When Pt migration by the vacancy mechanism in Ti2AlN (P63/mmc) (on Al's site, paired with a vacancy of Al) is calculated with r2SCAN (remark: not checked against measurements), the E$_b$(solute–vacancy), with E$_b$ > 0 for attraction is 0.09 eV.
When NiCp(NO) adsorbed on Ni/Si-terminated NiSi(111) precovered with 2.6 Si per nm² (surface cell area 1.16 nm²) is calculated with rev-vdW-DF2 (remark: an adsorbed state may be short-lived), the net atoms-in-molecules (AIM) charge of the adsorbate is -1.93 e, the ΔΦ$_{ads}$ is -0.42 eV and the ω$_{max}$ of the adsorbate (harmonic) is 3158 cm^-1.
We ran r2SCAN+rVV10 on an N atom (bonded to O of the surface) of reacted NF3 (split into NO (with O from the slab, with no bond to the surface) and 3 × F (on Ga)) on bare β-Ga2O3(010) (coverage 0.73 per nm²) (remark: the surface is metastable, as it has a lower form; other products may be lower) and found that its N(adsorbate)-O(surface) bond distance is 1.12 Å and its vertical position with respect to the top non-H surface atom prior to adsorption is 1.3 Å.
We ran HSE06 on a •N≡Ga2Al center near the Si$_3$N$_4$ interface with polar Al$_{0.25}$Ga$_{0.75}$N surfaces (0.8 Å into the Al0.25Ga0.75N from interface 2, the N face, (000-1), of Al0.25Ga0.75N against Si3N4, total charge 0, reaction: N-H + H′2 → N-H′ + HH′) (remark: one path at one site in one model; more than one step, with one saddle converged; not checked against measurements) and found that its forward energy barrier is 1.92 eV and its back-reaction barrier, E$_b$,rev is 1.92 eV.
When N$_2$H$_4$ on clean β-Si$_3$N$_4$(0001) (molecular adsorption, coverage 0.67 nm⁻²) is calculated with r2SCAN+rVV10 (remark: the surface is metastable, as it has a lower form), the surface deformation energy is 0.33 eV, the adsorbate preparation energy is 0.21 eV, the ΔE$_{int}$ of the deformed adsorbate and slab is -3.60 eV, the nonlocal dispersion contribution to the adsorption energy is -0.20 eV, the ΔZPE of adsorption is 0.10 eV and the ω$_{max}$ of the adsorbate (harmonic) is 3498 cm^-1.
When an O atom (bonded to 1 In, 1 Ga and 1 Zn; 2.02 Å from the defect) at interstitial H (charge +1; as a hydroxyl; nearest metals Ga at 2.4 Å, Zn at 2.5 Å, In at 2.6 Å, In at 3.1 Å and Zn at 3.1 Å) in amorphous InGaZnO4 (cooled at 3 K/ps) is calculated with r2SCAN (remark: such values missed their lab check; a learned potential made the glass), the C_Q(¹⁷O) is 5.09 MHz and the asymmetry parameter of the nuclear quadrupole interaction is 0.28.
We ran RPBE ΔSCF on r2SCAN+rVV10 geometries on a C atom (in C5H4; bonded to 2 C, and to 2 Cu of the surface) of the adsorbed product of the step C5H5* → C5H4* + H* (earlier: Cp is adsorbed alone) on clean Cu(111) surface (adsorbate coverage of 1.14 per nm²) (remark: not checked against measurements; the product may have lower forms) and found that its core-level C 1s binding-energy shift (relative to C bonded to H and 2 C in gaseous CpH, C-C 1.35 to 1.46 Å, after adding the adsorbate-free surface's work function) is -2.48 eV.
When the reaction Y* + 3 F* + 2 SiI4(g) → Y vacancy + YFI2(g) + 2 SiFI3(g) at a top Y atom (originally bonded to 8 F) on YF3(010) (1.66 nm² cell) is calculated with r2SCAN+rVV10 (remark: this method missed its lab check on which materials etch), the overall energy of reaction per atom etched is 5.53 eV.
We ran RPBE//r2SCAN+rVV10 on the reaction O-H* + AlMe2(OiPr) → O-AlMe(OiPr)* + CH4 (first ligand exchange) on hydroxylated anatase TiO$_2$(001) surface with a terminal OH density of 4.7 nm⁻² (1.28 nm² surface cell) (remark: not checked against measurements) and found that its E$_{ads}$ of the unreacted molecule (negative = bound) is 0.01 eV, its reaction energy from separated reactants to separated products is -1.21 eV, its overall reaction energy at the best site found, separated reactants to separated products is -2.43 eV, its energy of the adsorbed products relative to the separated reactants, before desorption is -1.12 eV and its E$_{des}$ of the gaseous product is -0.09 eV.
We ran binary-encounter-Bethe (BEB) theory on G0W0 levels//ωB97X-D3(BJ) on gaseous CF2Br2 (name: dibromodifluoromethane) (remark: not checked against measurements) and found that its total electron-impact ionization cross section at 100 eV is 11.3 Å², its total electron-impact ionization cross section at 200 eV is 9.19 Å², its total electron-impact ionization cross section at 500 eV is 5.53 Å² and its total electron-impact ionization cross section at 1000 eV is 3.39 Å².
We ran HISS on Mo on Si's site near the interface of amorphous SiO2 on monolayer MoS2 (6.9 Å into the amorphous SiO2 from interface 2, at a site bonded to 4 O) (remark: one site in one model; the same calculation in HSE06 missed its lab check) and found that its thermodynamic charge transition level ε(+1/0) relative to the valence band maximum of monolayer MoS$_2$ is 0.34 eV.
When an O atom (bonded to 4 In at 2.07 to 2.30 Å) (the lower in coupling of 2 such) in In$_2$O$_3$ (amorphous) (no defects, quench #5) is calculated with r2SCAN with semicore states (remark: such values missed their lab check; a learned potential made the glass), the C_Q(¹⁷O) is -3.05 MHz.
When a supported Nb5 cluster on low-cristobalite SiO$_2$(101) covered with OSiMe3 at 2.4 groups/nm² and OH at 2.4 groups/nm² (lowest-energy structure found, unreacted with the surface) is calculated with rev-vdW-DF2 (remark: the same calculation in r2SCAN+rVV10 missed its lab check; an atom lies within the surface; may include a change of the surface itself; rests on an intact structure that is metastable against reacting with the surface), the E$_b$/n relative to isolated adatoms (positive = attractive) is 3.51 eV.
When chlorine at an interstitial site (Cl$_\text{i}$) in titanium(IV) carbide (TiC) (Fm$\bar{3}$m, #225) (Cl kicks out one C and occupies its site, Cl$_2$ partial pressure of 1 bar, neglecting compound formation) is calculated with RPBE on rescaled r2SCAN geometries (remark: not checked against measurements; the lowest interstitial has a host atom off its site, which may take a high barrier to reach), the common logarithm of the equilibrium Cl-to-host atom ratio in solid solution at 100 °C is -56.8, the common logarithm of the equilibrium Cl-to-host atom ratio in solid solution at 400 °C is -33.1 and the common logarithm of the equilibrium Cl-to-host atom ratio in solid solution at 800 °C is -22.1.
When an O atom (bonded to 3 In and 1 Ga; 3.10 Å from the defect) at an O vacancy (charge +2; the missing O was bonded to 2 In and 2 Zn; nearest metals Zn at 2.2 Å, In at 2.5 Å, Zn at 2.6 Å, In at 2.7 Å and Zn at 3.6 Å) in amorphous multicomponent oxide with In, Ga and Zn cations in a mole ratio of 3:1:1 is calculated with r2SCAN (remark: such values missed their lab check; a learned potential made the glass), the C_Q(¹⁷O) is 4.55 MHz and the asymmetry parameter of the nuclear quadrupole interaction is 0.77.
When adsorbed AlCl3I on θ-CuAl2(101) with mixed Al/Cu termination is calculated with RPBE//rev-vdW-DF2 (remark: the same calculation in rev-vdW-DF2 missed its lab check; some starts fell apart, so it may be short-lived), the formation energy relative to Al(s), HCl(g), HI(g) and H$_2$(g) is -4.14 eV.
When an F atom (in F4W; bonded to W) of reacted WF6 (split into F4W (on Ta) and 2 × F (on Ta)) on clean Ta(110) surface (adsorbate coverage of 0.81 per nm²) is calculated with r2SCAN ΔSCF on r2SCAN+rVV10 geometries (remark: not checked against measurements; other products may be lower), the ΔBE(F 1s) vs. F bonded to W in WF$_6$(g) (adsorbate-free surface work function Φ added) is -4.14 eV, the F 1s BE shift, initial-state part (adsorbate-free surface WF added, reference: F bonded to W in gas-phase WF$_6$) is -1.30 eV and the electronic relaxation part of the work-function-corrected fluorine 1s XPS shift vs. F attached to W in WF$_6$ vapour (Φ of the adsorbate-free surface added) is -2.84 eV.
When an O atom (bonded to 3 Ga; 3.24 Å from the defect) at interstitial H (charge +1; as a hydroxyl; nearest metals Ga at 2.4 Å, Zn at 2.5 Å, Ga at 3.1 Å, Ga at 3.2 Å and Ga at 3.3 Å) in amorphous multicomponent oxide with In, Ga and Zn cations in a mole ratio of 1:4:1 is calculated with HSE06 on r2SCAN geometries (remark: such values missed their lab check; a learned potential made the glass; includes a lasting rearrangement of the glass), the C_Q(¹⁷O) is 6.57 MHz.
We ran HISS on interstitial H near the interface of pseudomorphic In0.5Ga0.5P on GaAs(001) (5.3 Å into the In0.5Ga0.5P from interface 1, bonded to 1 P at charge +1, bonded to 1 Ga at charge -1, Fermi level at the VBM of GaAs, against H2 molecules) (remark: one site in one model; its depth differs with its charge; not checked against measurements) and found that its E$_{form}$(q = +1) is 0.48 eV and its E$_{form}$(q = -1) is 2.65 eV.
When the reaction Y* + 3 HCl(g) + 2 THF(g) → Y vacancy holding 3 H + YCl3(THF)2(g) at a top Y atom (originally bonded to 5 O) on bare bixbyite Y2O3(111) (1.94 nm² cell) is calculated with ωB97M-V//r2SCAN+rVV10 (remark: not checked against measurements), the overall energy of reaction per atom etched is -2.94 eV.
When the carbon-gallium pair (C$_\text{O}$–Ga$_\text{Hf}$) in hafnium zirconate (HfZrO$_4$) (Pc, #7) (polar orthorhombic phase, Hf and Zr in alternate (001) planes, charge 0, spin 1/2, on the O site with 2 Hf and 1 Zr at a mean 2.11 Å, about C1 symmetry, nucleus: Ga with 3 O at 1.83 to 1.97 Å and 1 C at 1.90 Å, part of the defect, 1.9 Å from the atom with the most spin) is calculated with HSE06 (remark: this charge is never the stable one; the isotropic part lacks core polarization), the ⁶⁹Ga isotropic hyperfine coupling is -227 MHz and the Ga-69 dipolar hyperfine constant A$_{dip}$ (A∥ = A$_{iso}$ + 2A_dip) is 7.60 MHz.
We ran DD-PBE0 on HSE06 geometries on the hafnium-vacancy pair (Hf$_\text{La}$–V$_\text{O}$) in hexagonal lanthanum sesquioxide (P$\bar{3}$m1, #164) (charge -3, spin 1, on the O site with 4 La at a mean 2.39 Å, about Cs symmetry, nucleus: La with 6 O at 2.40 to 3.03 Å, 3.69 Å from the atom with the most spin, mean of 2 alike) (remark: the ground state is unsure) and found that its N↑ − N↓ in the atom's Voronoi cell is 0.331 electrons.
When the reaction SiH2Cl2* → SiHCl2* + H* on Si-terminated MnP-type RhSi(011) (axes b < a < c) precovered with 12.6 Si per nm² (1.58 nm² cell) is calculated with RPBE//rev-vdW-DF2 (remark: not checked against measurements; the search may have missed a lower arrangement of the layer), the reaction energy at infinite separation of the adsorbed species is -0.71 eV.
We ran harmonic transition-state theory on optB88-vdW//rev-vdW-DF2 on the reaction CH3OH* → CH2OH* + H* on Mo(110) precovered with 5.3 Cl per nm² (1.12 nm² cell) (remark: the same calculation in rev-vdW-DF2 missed its lab check on clean surfaces' barriers; the barrier may be too high, as the path starts above the reactants' lowest state) and found that its 200 °C forward rate constant, log10(k/s⁻¹) is 2.9, its 300 °C forward rate constant, log10(k/s⁻¹) is 4.6 and its 400 °C forward rate constant, log10(k/s⁻¹) is 5.8.
We ran HSE06 on r2SCAN geometries on SiGe (F-43m) with Mn on 3.12% of the Si sites (7.3×10²⁰ cm⁻³) (ordered alloy, periodic array of neutral dopants, at the undoped r2SCAN lattice, no spin-orbit coupling) (remark: not checked against measurements; one dopant per cell can't show mixed charge states) and found that its host-band free-carrier count per dopant is 0.00.
We ran HSE06 on the gold-sulfur pair (Au$_\text{Si}$–S$_\text{Si}$) in diamond cubic elemental silicon (charge +1, spin 1, about C3v symmetry, nucleus: Au with 3 Si at 2.40 Å and 1 S at 2.71 Å, part of the defect and with the most spin) (remark: transition-metal guests' couplings missed their lab check; the ground state is unsure; the orbital term is left out, and may be large) and found that its ¹⁹⁷Au isotropic hyperfine coupling constant is -54.0 MHz and its ¹⁹⁷Au hyperfine anisotropy parameter (A$_∥$ − a$_{iso}$)/2 is -11.2 MHz.
We ran r2SCAN on the carbon-lanthanum pair (C$_\text{O}$–La$_\text{Hf}$) in monoclinic hafnium(IV) oxide (charge -1, at a 4-fold site of O, C1 symmetry, atom: the defect's C, with 1 O, 3 Hf and 1 La as neighbours) and found that its highest single-atom vibrational wavenumber with all other atoms frozen is 848 cm^-1, its single-atom vibrational frequency along the axis of intermediate stiffness with all other atoms frozen is 604 cm^-1 and its Einstein wavenumber along the softest principal axis (all other atoms fixed) is 529 cm^-1.
We ran optB88-vdW//rev-vdW-DF2 on the splitting of an acac ligand from adsorbed Ru(acac)3, giving adsorbed Ru(acac)2 and co-adsorbed acac, on the ruthenium (10$\bar{1}$5) surface precovered with 1.2 acac per square nanometre (1.69 nm² cell, acac: acetylacetonate) (remark: the same calculation in rev-vdW-DF2 missed its lab check on clean surfaces' barriers; the barrier may be far too high, as the path may not begin at the reactant's lowest pose) and found that its forward activation barrier from the adsorbed reactant is 0.50 eV, its E$_{TS}$ − E(gas-phase reactant) is -4.06 eV and its change in apparent activation energy relative to the clean surface, both measured from the gas phase is 0.81 eV.
When the reaction Al* + 3 F* + 3 CF3COOH(g) → Al vacancy + Al(CF3COO)3(g) + 3 HF(g) at a top Al atom (originally bonded to 5 F) on five-coordinate site of α-AlF$_3$(01$\bar{1}$2) (1.92 nm² surface cell) is calculated with r2SCAN+rVV10 (remark: this method missed its lab check on which materials etch), the overall energy of reaction per atom etched is 5.62 eV.
When the yttrium-hydrogen pair (Y$_\text{Al}$–H$_\text{i}$) in alpha-aluminum(III) oxide (charge 0, spin 1/2, about C1 symmetry, nucleus: O with 3 Al at 1.83 to 1.96 Å, 1 H at 2.00 Å and 1 Y at 2.07 Å, 2.0 Å from the atom with the most spin) is calculated with r2SCAN on HSE06 geometries (remark: this charge is never the stable one), the ¹⁷O quadrupolar coupling constant C$_Q$ is 3.26 MHz and the N↑ − N↓ in the atom's Voronoi cell is 0.047 electrons.
When the reaction Mo(C6H6)2(g) + 13 NH3(g) → MoN(s) + 12 HCN(g) + 39/2 H2(g) is calculated with optB88-vdW//rev-vdW-DF2 (remark: this method missed its lab check, putting depositions too far uphill), the electronic reaction energy ΔE$_r$ is 22.66 eV, the reaction free energy at 200 °C with each gas at 1 bar is 6.90 eV, the reaction free energy at 300 °C with each gas at 1 bar is 4.55 eV and the reaction free energy at 400 °C with each gas at 1 bar is 2.15 eV.
We ran ωB97M-V//ωB97X-D3(BJ) on the homogeneous gas reaction in which MoO$_2$Cl$_2$ and SiF$_4$ swap ligands to yield MoO$_2$ClF and SiClF$_3$ and found that its Eckart tunnelling factor κ at 100 °C for the highest TS is 1, its Eckart tunnelling factor κ at 200 °C for the highest TS is 1, its Eckart tunnelling factor κ at 300 °C for the highest TS is 1 and its Eckart tunnelling factor κ at 400 °C for the highest TS is 1.